Simulation summary

According to DFT (PBEsol), a neutral Ge-on-Mo antisite (site 2 of 3) in Nb6Mo5Ge in C2/m (24-atom cell, from the pure elements) has a ΔEf of -0.15 eV.
According to r2SCAN meta-GGA, neutral Ar in an interstitial position (Arᵢ) in monoclinic CdI₃ in C2 (32-atom cell, Cd-rich) has a ΔEf of 0.45 eV.
At the SCAN+rVV10 level, a neutral Ga-on-Al antisite (site 2 of 3) in GaAl5Sb6 in R3 (48-atom cell, from the pure elements) (remark: doubtful: it includes the strain energy of another functional's geometry) shows a ΔEf of 0.14 eV.
At the HSE06 hybrid DFT level, a neutral Cu vacancy (V_Cu) (next to 8 Al and 3 Cu) in trigonal Al₉Cu₄Ni₂ in P3̄m1 (45-atom cell, from the pure elements) (remark: doubtful: it includes the strain energy of another functional's geometry) shows a ΔEf of 0.67 eV.
According to BEEF-vdW, a neutral La antisite on the Al site (La_Al) (4-fold site) in tetragonal Al₃La₂Pt₄Sn in P4̄m2 (30-atom cell, from the pure elements) has a ΔEf of 0.55 eV.
At the DFT (PBEsol) level, a neutral Rh vacancy (4-fold site) in La2Rh3AuGa4 in P-4m2 (30-atom cell, from the pure elements) shows a ΔEf of 1.40 eV.
According to AM05, a neutral Ti vacancy (V_Ti) in monoclinic Br₄HgTi₂ in C2/m (28-atom cell, from the pure elements) (remark: doubtful: it includes the strain energy of another functional's geometry) has a ΔEf of 1.64 eV.
According to r2SCAN+D3(BJ)-ATM, a neutral In antisite on the As site (In_As) (site 1 of 5) in monoclinic As₅BGa₂In₂ in Cm (50-atom cell, from the pure elements) (remark: doubtful: it includes the strain energy of another functional's geometry) has a ΔEf of 1.54 eV.